With PBEsol on r²SCAN+rVV10 geometries, we obtain for a polar o-phase (Pca21) HfO$_2$ (001) film with 12 layers of metal ions and vacuum on both sides (polar axis c, with 1 × (OH⁻ added on the positive face and H⁺ added on the negative face) per 26 Å² cell) (remark: not checked against measurements; sensitive to the arrangement of H) a vacuum level at the polarization's positive face minus that at its negative face of 0.57 eV.

With PBEsol on r²SCAN+rVV10 geometries, we obtain for a polar o-phase (Pca21) ZrO$_2$ (101) film with 8 layers of metal ions and vacuum on both sides (polar axis c, with 2 × (O replaced by 2 F) on each face per 37 Å² cell) (remark: not checked against measurements; it may have no barrier to the lower form; only metastable) a vacuum level at the polarization's positive face minus that at its negative face of -2.26 eV.

With LDA on r²SCAN+rVV10 geometries, we obtain for a free-standing (101) film of 4 cation layers cut from polar orthorhombic (Pca21) Hf0.5Zr0.5O2 (polar axis c, Hf and Zr in alternate planes, with 1 × (OH⁻ added on the positive face and H⁺ added on the negative face) per 37 Å² cell) (remark: not checked against measurements; sensitive to the arrangement of H) a vacuum level at the polarization's positive face minus that at its negative face of -0.28 eV.

Calculations on a free-standing (0001) film of 6 cation layers cut from wurtzite (P63mc) AlN (2×2 cell, with 3 × (Cl⁻ added on the positive face and H⁺ added on the negative face) per 33 Å² cell) with r²SCAN+rVV10 (remark: not checked against measurements; sensitive to the arrangement of H) yield a vacuum level at the polarization's positive face minus that at its negative face of 4.43 eV.